Computed values

Calculations on trigonal Ga2Ni2YMg [P-3m1] with r²SCAN yield a formation energy per atom of -0.5 eV per atom.

With HSE06, we obtain for cubic Ir2Li [Fd-3m] a formation energy per atom of 0.2 eV per atom.

With PBEsol, we obtain for monoclinic Sn2Sb2Te3Se2 [Cm] a formation energy per atom of -0.2 eV per atom.

Calculations on tetragonal Mn6V4TiHf [I4/mmm] with r²SCAN (remark: doubtful) yield a formation energy per atom of -0.2 eV per atom.

With HSE06, we obtain for trigonal RuMn2C6P6 [P-31m] (remark: not the ground state) a formation energy per atom of 1.0 eV per atom.

Calculations on monoclinic GeCdSn2SbAs3 [Cm] with r²SCAN+rVV10 (remark: doubtful: it includes the strain energy of another functional's geometry) yield a formation energy per atom of 0.0 eV per atom.

With HSE06, we obtain for tetragonal Al2CuMn [P4/mmm] a formation energy per atom of -0.2 eV per atom.

With HSE06, we obtain for hexagonal Y2CSe [P6_3/mmc] a formation energy per atom of -1.4 eV per atom.

Calculations on orthorhombic LaSbS2F2 [Pmn2_1] with r²SCAN+D3(BJ) yield a formation energy per atom of -2.4 eV per atom.

Calculations on rhombohedral Hg2SrAs2 [R-3m] with PET-MAD-S 1.6 (machine-learned potential) yield a formation energy per atom of -0.4 eV per atom.

With PBEsol, we obtain for hexagonal AuLaAs [P6_3/mmc] a formation energy per atom of -1.0 eV per atom.

With MS1, we obtain for cubic AuNaK2F6 [Fm-3m] (remark: doubtful: a missing or small moment may come from starting with too little spin, or none) a formation energy per atom of -2.0 eV per atom.